Computed values

ωB97X-D3(BJ) gives the product complex of the gas-phase ligand exchange Ni(CH2CHCH2)Cp + SiCl4 → NiCpCl + SiCl3CH2CHCH2 (singlet) a d(Ni–C) for the bond broken by the reaction of 2.02 angstrom, a bond order (Mayer) of the Ni–C bond broken on going from reactants to products of 1.20, a d(Si–Cl) for the bond broken by the reaction of 4.09 angstrom, a bond order (Mayer) of the Si–Cl bond broken on going from reactants to products of 0.00, a nickel–chlorine distance for the bond that the reaction forms of 2.17 angstrom and a Mayer bond order of the new Ni–Cl bond made by the reaction of 0.86. ωB97X-D3(BJ) predicts that the transition state of the gas-phase protolysis NiCp(NO) + HI → NiI(NO) + CpH (singlet PES) (remark: spin-contaminated) has a Ni···C separation in the bond undergoing cleavage of 2.14 angstrom, an order of the breaking nickel-carbon bond from Mayer analysis of 1.09, a H···I separation in the bond undergoing cleavage of 1.77 angstrom, an order of the breaking hydrogen-iodine bond from Mayer analysis of 0.65, a forming Ni–I bond length of 2.69 angstrom and a BO_Mayer(Ni–I) of the forming bond of 0.42.